Calculated properties

1. Ge4Si5C3 (space group #156), neutral germanium-on-carbon antisite (Ge_C) (site 2 of 3), 36 atoms/cell: SCAN density of states within about 0.4 eV of the Fermi level 0.142 states/eV per atom
2. W2Cr2CN3 (space group #187), substitutional molybdenum impurity at the tungsten site (Mo_W), 12.5% Mo-doped: BEEF-vdW density of states within about 0.4 eV of the Fermi level 0.586 states/eV per atom
3. VFe4Al3 (space group #123), neutral aluminum vacancy (Vac_Al) (site 1 of 2), 32 atoms/cell: DFT-r2SCAN (remark: doubtful) density of states within about 0.4 eV of the Fermi level 0.617 states/eV per atom, spin polarisation near the Fermi level -37.65 %, net spin moment of the cell 13.3 μB, largest spin moment on one atom 2.118 μB
4. cubic PdSe2, substitutional carbon impurity at the selenium site (C_Se), 1 out of 16: DFT-r2SCAN density of states within about 0.4 eV of the Fermi level 0.527 states/eV per atom
5. BaSrCa2Cu (space group #10), substitutional lutetium impurity at the barium site (Lu_Ba), 1 out of 6: HSEsol density of states within about 0.4 eV of the Fermi level 0.848 states/eV per atom
6. MgZr3 (space group #59), neutral magnesium self-interstitial (Mg_i), 32 atoms/cell: DFT-PBEsol density of states within about 0.4 eV of the Fermi level 1.011 states/eV per atom
7. Mg2Rh5GaB2 (space group P4/mbm): DFT-PBEsol density of states within about 0.4 eV of the Fermi level 0.286 states/eV per atom
8. NbIrCo4 (space group #216): DFT-HSE06 (remark: doubtful: the run may have ended in a false, metastable or unconverged electronic or spin state) density of states within about 0.4 eV of the Fermi level 0.452 states/eV per atom, spin polarisation near the Fermi level -74.52 %, largest spin moment on one atom 2.204 μB
9. RuIr6Ni (space group #123), neutral iridium-on-nickel antisite (Ir_Ni), 32 atoms/cell: vdW-DF-cx density of states within about 0.4 eV of the Fermi level 0.999 states/eV per atom
10. Sr2IrCoSi2 (space group #115), neutral iridium-on-silicon antisite (Ir_Si), 24 atoms/cell: DFT (LDA) density of states within about 0.4 eV of the Fermi level 0.676 states/eV per atom
11. Sc2ZrZn (space group P4/mmm): DFT (LDA) density of states within about 0.4 eV of the Fermi level 1.083 states/eV per atom
12. Mg2Si (space group #189), neutral magnesium-on-silicon antisite (Mg_Si) (site 1 of 2), 54 atoms/cell: DFT-r2SCAN density of states within about 0.4 eV of the Fermi level 0.233 states/eV per atom